First-principles data

When a Ga atom (bonded to 4 O; 3.55 Å from the defect) (the lower in coupling of 2 such) at interstitial H (charge +1; as a hydroxyl; nearest metals Zn at 2.4 Å, In at 2.7 Å, Zn at 2.9 Å, Ga at 3.0 Å and Zn at 3.0 Å) in amorphous InGaZnO4 (cooled at 3 K/ps) is calculated with r2SCAN (remark: such values missed their lab check; a learned potential made the glass; includes a lasting rearrangement of the glass; the sign means little, as η is near 1), the quadrupole coupling C_Q of ⁷¹Ga is -20.0 MHz and the field-gradient asymmetry η is 0.90.